Calculated properties

orthorhombic ScAgHfS4 (space group Imma), same cell size and shape as ScAgTiS4
functional: r2SCAN meta-GGA
mean nearest-neighbour (NN) spacing: 2.461 angstrom
mean Hf-site bond distance (CN = 6): 2.518 angstrom

TiAuIn2 (space group P4/mmm), -3.6% uniaxial strain along [001], other dimensions held
functional: r2SCAN meta-GGA
mean nearest-neighbour (NN) spacing: 2.927 angstrom
minimum first-shell coordination distance d_min of Ti: 2.927 angstrom
maximum first-shell Ti–neighbour separation r_max: 3.058 angstrom

TiMoN2 (space group Amm2), on the lattice of WMoN2
functional: r2SCAN meta-GGA
mean nearest-neighbour (NN) spacing: 2.160 angstrom
mean Ti-site bond distance (CN = 6): 2.200 angstrom

monoclinic CaSbO2Cl (space group P21/m), (001) in-plane biaxial strain of +2%, no out-of-plane cell relaxation
functional: r2SCAN meta-GGA
mean nearest-neighbour (NN) spacing: 2.236 angstrom
minimum first-shell coordination distance d_min of O: 1.962 angstrom
maximum first-shell O–neighbour separation r_max: 2.212 angstrom

R-niobium(V) oxide
functional: r2SCAN meta-GGA
remark: doubtful: two programs disagree under PBEsol
mean nearest-neighbour (NN) spacing: 1.855 angstrom
minimum first-shell coordination distance d_min of O: 1.774 angstrom

hexagonal niobium diselenide (NbSe2) (space group P63/mmc), same cell size and shape as CuSe2
functional: r2SCAN meta-GGA
mean nearest-neighbour (NN) spacing: 2.453 angstrom
mean Nb-site bond distance (CN = 6): 2.534 angstrom

monoclinic Ag3TiF7 (space group Cm), same cell size and shape as Ag3HfF7
functional: r2SCAN meta-GGA
remark: doubtful: two programs disagree under PBEsol
mean nearest-neighbour (NN) spacing: 2.059 angstrom

rutile GeO2 (space group P42/mnm), +1.5% shear strain between [001] and [110]
functional: r2SCAN meta-GGA
mean nearest-neighbour (NN) spacing: 1.872 angstrom
minimum first-shell coordination distance d_min of Ge: 1.866 angstrom
maximum first-shell Ge–neighbour separation r_max: 1.909 angstrom

hexagonal SnCdSe2 (space group P63mc), same cell size and shape as SnZnSe2
functional: r2SCAN+rVV10
mean nearest-neighbour (NN) spacing: 2.619 angstrom
mean Cd-site bond distance (CN = 3): 2.539 angstrom

rhombohedral ordered Mg0.5Hg0.5O (space group R-3m)
functional: HSE06 hybrid DFT
remark: doubtful: two programs disagree under PBEsol
mean nearest-neighbour (NN) spacing: 2.017 angstrom

rutile osmium dioxide, sheared by +5.4% between the [110] and [001] axes
functional: r2SCAN meta-GGA
mean nearest-neighbour (NN) spacing: 1.947 angstrom
minimum first-shell coordination distance d_min of Os: 1.945 angstrom
maximum first-shell Os–neighbour separation r_max: 2.022 angstrom

trigonal MgZn2S3 (space group P3m1), same cell size and shape as MgZn2Se3
functional: r2SCAN meta-GGA
mean nearest-neighbour (NN) spacing: 2.461 angstrom
mean S-site bond distance (CN = 4): 2.493 angstrom